DFT results

gas-phase ligand exchange between SnCl4 and Al(CH3)3 to form Sn(CH3)Cl3 and Al(CH3)2Cl
functional: transition-state theory with Eckart tunneling on ωB97M-V//ωB97X-D3(BJ)
remark: not checked against measurements; overstated, as the saddle lies below the reactants
log10 of the rate constant in cm³ molecule⁻¹ s⁻¹ (100 °C, high-pressure limit): -14.4
log10 of the rate constant in cm³ molecule⁻¹ s⁻¹ (200 °C, high-pressure limit): -14.4
log10 of the rate constant in cm³ molecule⁻¹ s⁻¹ (300 °C, high-pressure limit): -14.4
log10 of the rate constant in cm³ molecule⁻¹ s⁻¹ (400 °C, high-pressure limit): -14.4

gas-phase ligand exchange between SiH2Cl2 and SiH3N(CH3)2 to form SiHCl2N(CH3)2 and SiH4
functional: transition-state theory with Eckart tunneling on PBE0-D3(BJ)//ωB97X-D3(BJ)
remark: not checked against measurements; part of the path wasn't followed, so the barrier may be higher
log10 of the rate constant in cm³ molecule⁻¹ s⁻¹ (100 °C, high-pressure limit): -24.7
log10 of the rate constant in cm³ molecule⁻¹ s⁻¹ (200 °C, high-pressure limit): -22.8
log10 of the rate constant in cm³ molecule⁻¹ s⁻¹ (300 °C, high-pressure limit): -21.5
log10 of the rate constant in cm³ molecule⁻¹ s⁻¹ (400 °C, high-pressure limit): -20.6

MoO2Br2 + H2O → MoO(OH)2Br2 (addition, gas phase)
functional: transition-state theory with Eckart tunneling on PW6B95-D3(BJ)//ωB97X-D3(BJ)
remark: not checked against measurements; may be far slower at low pressure
log10 of the rate constant in cm³ molecule⁻¹ s⁻¹ (100 °C, high-pressure limit): -24.1
log10 of the rate constant in cm³ molecule⁻¹ s⁻¹ (200 °C, high-pressure limit): -22.0
log10 of the rate constant in cm³ molecule⁻¹ s⁻¹ (300 °C, high-pressure limit): -20.6
log10 of the rate constant in cm³ molecule⁻¹ s⁻¹ (400 °C, high-pressure limit): -19.5

the gas-phase ligand exchange GeCl4 + SiH(CH3)3 → GeHCl3 + SiCl(CH3)3
functional: transition-state theory with Eckart tunneling on PW6B95-D3(BJ)//ωB97X-D3(BJ)
remark: not checked against measurements
log10 of the rate constant in cm³ molecule⁻¹ s⁻¹ (100 °C, high-pressure limit): -33.4
log10 of the rate constant in cm³ molecule⁻¹ s⁻¹ (200 °C, high-pressure limit): -29.4
log10 of the rate constant in cm³ molecule⁻¹ s⁻¹ (300 °C, high-pressure limit): -26.7
log10 of the rate constant in cm³ molecule⁻¹ s⁻¹ (400 °C, high-pressure limit): -24.8

oxidative addition reaction Ni(CO)3 + Si2H6 → Ni(SiH3)2(CO)3 in the gas phase
functional: transition-state theory with Eckart tunneling on CCSD(T)//ωB97X-D3(BJ)
remark: the same calculation in ωB97M-V missed its lab check on rates; may be far slower at low pressure; its basis overbinds saddles with such heavy atoms, so the barrier is probably too low
log10 of the rate constant in cm³ molecule⁻¹ s⁻¹ (100 °C, high-pressure limit): -14.5
log10 of the rate constant in cm³ molecule⁻¹ s⁻¹ (200 °C, high-pressure limit): -14.4
log10 of the rate constant in cm³ molecule⁻¹ s⁻¹ (300 °C, high-pressure limit): -14.3
log10 of the rate constant in cm³ molecule⁻¹ s⁻¹ (400 °C, high-pressure limit): -14.1

gas-phase reaction Mo(CO)5 + Si(NH2)4 → MoH(NHSi(NH2)3)(CO)5, second reactant: a molecular model of an amino group; surface modeled: silicon nitride
functional: transition-state theory with Eckart tunneling on r²SCAN-D4//ωB97X-D3(BJ)
remark: not checked against measurements; the pair has a much lower bound form, so the molecule may stay on the site instead
log10 of the rate constant in cm³ molecule⁻¹ s⁻¹ (100 °C, high-pressure limit): -27.0
log10 of the rate constant in cm³ molecule⁻¹ s⁻¹ (200 °C, high-pressure limit): -24.4
log10 of the rate constant in cm³ molecule⁻¹ s⁻¹ (300 °C, high-pressure limit): -22.7
log10 of the rate constant in cm³ molecule⁻¹ s⁻¹ (400 °C, high-pressure limit): -21.5

gas-phase reaction SiCl3(CH2CH2CH3) + cyclo[OSiH2OSiH2OSiH2OSiH2] → SiCl2(CH2CH2CH3)(OSiH2OSiH2OSiH2OSiH2Cl), second reactant: a molecular model of a siloxane ring of four Si; surface modeled: silica
functional: transition-state theory with Eckart tunneling on ωB97M-V//ωB97X-D3(BJ)
remark: not checked against measurements; part of the path wasn't followed, so the barrier may be higher
log10 of the rate constant in cm³ molecule⁻¹ s⁻¹ (100 °C, high-pressure limit): -31.8
log10 of the rate constant in cm³ molecule⁻¹ s⁻¹ (200 °C, high-pressure limit): -28.6
log10 of the rate constant in cm³ molecule⁻¹ s⁻¹ (300 °C, high-pressure limit): -26.5
log10 of the rate constant in cm³ molecule⁻¹ s⁻¹ (400 °C, high-pressure limit): -25.0

gas-phase reaction HF + cyclo[NHSiH2NHSiH2] → NH2SiH2NHSiH2F, second reactant: a molecular model of a silazane ring of two Si; surface modeled: silicon nitride
functional: transition-state theory with Eckart tunneling on r²SCAN-D4//ωB97X-D3(BJ)
remark: not checked against measurements; a structure keeps a stray imaginary mode
log10 of the rate constant in cm³ molecule⁻¹ s⁻¹ (100 °C, high-pressure limit): -15.9
log10 of the rate constant in cm³ molecule⁻¹ s⁻¹ (200 °C, high-pressure limit): -15.3
log10 of the rate constant in cm³ molecule⁻¹ s⁻¹ (300 °C, high-pressure limit): -14.9
log10 of the rate constant in cm³ molecule⁻¹ s⁻¹ (400 °C, high-pressure limit): -14.6